{"formula": "one Ta atom on free-standing pristine monolayer MoS2 in the 1H phase, under 6% biaxial tension", "case": "at the preferred binding site", "xc": "r2SCAN+rVV10", "distance from the sheet's mid-plane [Å]": 0.00, "Bader charge of Ta [e]": 1.66, "Hirshfeld moment of Ta [μB]": 0.20, "net spin moment [μB]": 1, "shortest Ta-S distance [Å]": 2.42, "shortest Ta-Mo distance [Å]": 2.59}
{"formula": "single Ir atom on free-standing graphene with a six-atom vacancy (one ring removed) whose 6 edge atoms are substituted by O", "case": "at the highest point of the minimum-energy path through the sheet", "xc": "r2SCAN+rVV10", "distance from the sheet's mid-plane [Å]": 1.91, "Bader charge of Ir [e]": 0.25, "Hirshfeld moment of Ir [μB]": 2.12, "shortest Ir-C distance [Å]": 1.92, "deformation energy of the sheet [eV]": 2.29}
{"formula": "one He atom on free-standing monolayer 1H-MoS2 with a hole of one ring (three Mo and three S columns)", "case": "saddle-point configuration for penetration", "xc": "r2SCAN+rVV10", "distance from the sheet's mid-plane [Å]": 1.14, "lateral distance from the defect's centre [Å]": 0.05, "Bader charge of He [e]": -0.02, "shortest distance from the guest He to the sheet's Mo [Å]": 3.80, "shortest distance from the guest He to the sheet's S [Å]": 3.45, "widening of the opening (mean in-plane move of the nearest Mo atoms away from the guest) [Å]": 0.01}
{"formula": "one Cs atom on free-standing monolayer 1H-NbS2 with two S vacancies, one in each face and as close as they can be", "case": "where it lands", "xc": "rev-vdW-DF2", "remark": "the same calculation in r2SCAN+rVV10 missed its lab check", "distance from the sheet's mid-plane [Å]": 3.66}
{"formula": "1H-MoS2 monolayer (free-standing) with two nearest-possible S vacancies on opposite faces, plus one B atom", "case": "in the landing configuration", "xc": "r2SCAN+rVV10", "distance from the sheet's mid-plane [Å]": 0.83, "Bader charge of B [e]": -0.50, "magnetic moment in the PAW sphere of B [μB]": 0.06, "shortest distance from the guest B to the sheet's Mo [Å]": 2.02, "largest displacement of an atom of the sheet [Å]": 0.26, "net spin moment [μB]": 1}
{"formula": "Nb adatom on a free-standing 1T-PtS2 monolayer with a nearest-neighbour S divacancy across the layer, one vacancy in the top and one in the bottom face", "case": "in its adsorbed configuration", "xc": "r2SCAN+rVV10", "remark": "this method missed its lab check", "distance from the sheet's mid-plane [Å]": 1.29}
{"formula": "one Sc atom on free-standing monolayer 1H-MoSe2 with two neighbouring empty Se columns", "case": "at the transition state for passing through", "xc": "r2SCAN+rVV10", "distance from the sheet's mid-plane [Å]": 0.65, "Bader charge of Sc [e]": 1.47, "Hirshfeld moment of Sc [μB]": 0.22, "net spin moment [μB]": 1, "shortest Sc-Mo distance [Å]": 2.53, "shortest Sc-Se distance [Å]": 2.59}
{"formula": "single Cs atom on freestanding pristine monolayer 1T-PtS2", "case": "at the highest point of the minimum-energy path through the sheet", "xc": "r2SCAN+rVV10", "distance from the sheet's mid-plane [Å]": 0.55, "Bader charge of Cs [e]": 0.77, "Hirshfeld moment of Cs [μB]": 0.02, "net spin moment [μB]": 1, "shortest Cs-S distance [Å]": 3.03, "shortest Cs-Pt distance [Å]": 3.04}
{"formula": "single P atom interacting with a perfect free-standing monolayer of 1H-WSe2", "case": "at a site where it displaces an atom of the sheet", "xc": "r2SCAN+rVV10", "remark": "bonds of the sheet break open", "distance from the sheet's mid-plane [Å]": 1.45, "lateral distance from the defect's centre [Å]": 1.88, "shortest distance from the guest P to the sheet's Se [Å]": 2.12, "shortest distance from the guest P to the sheet's W [Å]": 2.40}
{"formula": "one zirconium atom on free-standing monolayer 1H-MoSe2 with a vacancy of one molybdenum and all its six selenium neighbours", "case": "at the highest point of the minimum-energy path through the sheet", "xc": "r2SCAN+rVV10", "distance from the sheet's mid-plane [Å]": 0.01, "Bader charge of Zr [e]": 1.71, "Hirshfeld moment of Zr [μB]": 0.01, "net spin moment [μB]": 2, "shortest Zr-Se distance [Å]": 2.73, "shortest Zr-Mo distance [Å]": 3.21}
{"formula": "one S atom on free-standing graphene with a V6 pore whose 6 edge carbons are each capped by one F", "case": "in the landing configuration", "xc": "r2SCAN+rVV10", "distance from the sheet's mid-plane [Å]": 1.82, "Bader charge of S [e]": -0.01, "magnetic moment in the PAW sphere of S [μB]": 0.00, "shortest distance from the guest S to the sheet's C [Å]": 1.81, "largest displacement of an atom of the sheet [Å]": 0.74, "net spin moment [μB]": 0.00}
{"formula": "one Mn atom on free-standing pristine monolayer WSe2 in the 1H phase, under 2% biaxial tension", "case": "at the highest point of the minimum-energy path through the sheet", "xc": "r2SCAN+rVV10", "distance from the sheet's mid-plane [Å]": 2.13, "Bader charge of Mn [e]": 0.80, "Hirshfeld moment of Mn [μB]": 3.85, "net spin moment [μB]": 3, "shortest Mn-Se distance [Å]": 2.23, "shortest Mn-W distance [Å]": 2.53}